Calculated properties

Formula	Symmetry	Case	Theory	Remark	Result
Si(100)-(2×1), with one H on each dimer atom	-	band of the symmetric C-H stretch of CH3 bonded to C (one mode per cell) at the reacting site after the step Si-H* + Hf(NEtMe)4 → Si-NEtMe* + HfH(NEtMe)3, 1.2 nm² cell	DFT (PBEsol)	the product may have lower forms	harmonic normal-mode frequency 2949 cm-1
hydroxylated m-HfO₂(1̄11) with 2.3 terminal and 2.3 bridging OH groups per nm²	-	band of the C-C stretch of CH bonded to two C (mixed with the bend of CH bonded to two C; the highest in wavenumber of 3 such; 2 modes per cell) at the reacting site after the step OH* + aniline → NHPh* + H2O, 1.3 nm² cell	rev-vdW-DF2	such values missed their lab check in r2SCAN+rVV10; the product may have lower forms	intensity-weighted band centre (harmonic) 1580 cm-1
zircon-type HfSiO₄	-	phosphorus on the silicon site next to nitrogen on the oxygen site, charge -2, Cs symmetry, local vibrational mode: the 2nd highest of 3, in a phonon gap	r2SCAN meta-GGA	its lab check passed, but had no case like this	mode frequency (harmonic) 784 cm-1
SiO₂(101) (α-cristobalite, 4.9 single silanols/nm²)	-	band of the Si-O stretch of OH bonded to Si (mixed with the torsion of OH bonded to Si; motion of the slab's own bonds; 2 modes per cell) at the reacting site after the step O-H* + Hf(NEtMe)4 → O-Hf(NEtMe)3* + HNEtMe, 1.6 nm² cell	rev-vdW-DF2	such values missed their lab check in r2SCAN+rVV10; the product may have lower forms	intensity-weighted band centre (harmonic) 953 cm-1
hydroxylated wurtzite ZnO(0001) (5.6 bridging OH/nm²)	-	gain peak (mostly the antisymmetric deformation of CH3 bonded to Si) in the infrared difference spectrum (after less before, reacting groups only, field normal to the surface, 20 cm-1 line width) of the step O-H* + SiMe3(NMe2) → O-SiMe3* + HNMe2, 1.1 nm² cell	r2SCAN+rVV10	such values missed their lab check in r2SCAN+rVV10; the slab has an unscreened polarization field; the product may have lower forms	harmonic normal-mode frequency 1463 cm-1
beta-Si3N4	P63/m	C on Si's site next to C on Si's site, charge +1, Cs symmetry, local vibrational mode: the 2nd highest of 5	HSE06 at r2SCAN's lattice	-	mode frequency (harmonic) 1230 cm-1
sinoite (Si₂N₂O)	-	hydrogen interstitial next to an oxygen-on-nitrogen antisite, charge 0, C1 symmetry, local vibrational mode: the highest of 2, mainly a stretch of Si-H	PBEsol at r2SCAN's lattice	-	mode frequency (harmonic) 2274 cm-1
GaN(0001) slab with its topmost Ga atoms present as 75% Ga–OH and 25% Ga–H₂O	-	band of the O-H stretch of hydrogen-bonded OH2 bonded to Ga (the highest in wavenumber of 5 such; one mode per cell), 1.0 nm² cell	rev-vdW-DF2	the slab has an unscreened polarization field	harmonic normal-mode frequency 3128 cm-1
ZrO₂(1̄11) (monoclinic, hydroxylated, terminal OH 2.3/nm², bridging OH 2.3/nm², H₂O 2.3/nm²)	-	band of the free O-H stretch of hydrogen-bonded OH2 bonded to Zr (3 modes per cell), 1.3 nm² cell	DFT (PBEsol)	such values missed their lab check in r2SCAN+rVV10	intensity-weighted band centre (harmonic) 3622 cm-1
Ru(0001) with no preadsorbed species	-	band of the up-and-down vibration of H bonded to three Ru (one mode per cell) at the reacting site before the step Et* + H* → C2H6 (earlier: C2H6 dissociates at a bond to H), 1.0 nm² cell	r2SCAN+rVV10	such values missed their lab check in r2SCAN+rVV10	harmonic normal-mode frequency 1164 cm-1; harmonic frequency ω of the deuterated analog (D for H) 825 cm-1
dimerized Ge(100)-(2×1) slab with one Ge–OH and one Ge–H bond per dimer (all Ge–OH on the same side of the row)	-	band of the umbrella of CH3 bonded to C (mixed with the wag of CH2 bonded to C and N; 3 modes per cell) at the reacting site after the step O-H* + Hf(NEtMe)4 → O-Hf(NEtMe)3* + HNEtMe, 1.3 nm² cell	r2SCAN+rVV10	the product may have lower forms	intensity-weighted band centre (harmonic) 1386 cm-1
4H-SiC	P63mc	N on C's site next to interstitial H, 4H polytype, charge 0, Cs symmetry, local vibrational mode: the 2nd highest of 4	RPBE at r2SCAN's lattice	-	mode frequency (harmonic) 1470 cm-1